ordered PtPdGe₀.₅Si₁.₅ (Pm, No. 6) by vdW-DF => density of states within about 0.2 eV of the Fermi energy 0.285 states/eV per atom